1. AlSn₂TaO₆ in Fm3̄m, #225: DFT (r2SCAN) density 7.555 g/cc, average nearest-neighbor distance 2.091 Å, length of lattice vector a 7.808 Å, mean bond length between the Al site and its 6 nearest neighbours 1.915 Å
2. Ta₈Cr in I4/mmm, #139: DFT (r2SCAN) density 15.95 g/cc, average nearest-neighbor distance 2.778 Å, length of lattice vector a 9.801 Å, unit-cell edge length c 3.250 Å, mean bond length between the Ta site and its 14 nearest neighbours 3.019 Å
3. BaAgPO₄ in P4̄2c, #112: hybrid DFT (HSE06) density 4.064 g/cc, average nearest-neighbor distance 1.813 Å, length of lattice vector a 5.660 Å, unit-cell edge length c 8.679 Å
4. ordered Hf₀.₅Zr₀.₅TiNiRu in P4̄m2, #115: DFT (PBEsol) density 9.453 g/cc, average nearest-neighbor distance 2.683 Å, length of lattice vector a 4.403 Å, unit-cell edge length c 6.207 Å, mean bond length between the Ni site and its 8 nearest neighbours 2.694 Å
5. Al₇P₂BiSb₄ in R3m, #160: DFT (r2SCAN) density 4.142 g/cc, average nearest-neighbor distance 2.549 Å, length of lattice vector a 4.243 Å, unit-cell edge length c 73.03 Å, mean bond length between the Bi site and its 4 nearest neighbours 2.681 Å
6. Cu₂Al₃ in I4/mmm, #139: DFT (r2SCAN) density 5.013 g/cc, average nearest-neighbor distance 2.605 Å, length of lattice vector a 2.741 Å, unit-cell edge length c 18.34 Å, mean bond length between the Cu site and its 8 nearest neighbours 2.606 Å
7. LiMgLa2Co2Si4 in C222: DFT (r2SCAN) density 4.904 g/cc, average nearest-neighbor distance 2.615 Å, length of lattice vector a 5.928 Å, unit-cell edge length b 10.39 Å, unit-cell edge length c 5.927 Å, mean bond length between the Co site and its 4 nearest neighbours 2.504 Å
8. AuGeSb in F4̄3m, #216, +2% axial strain in the [110] direction: DFT (r2SCAN) density 9.230 g/cc, average nearest-neighbor distance 2.813 Å, min. Au–1NN distance 2.806 Å, distance from gold to the furthest atom in its first coordination sphere 2.871 Å, mean lateral strain ε_lat -0.829 %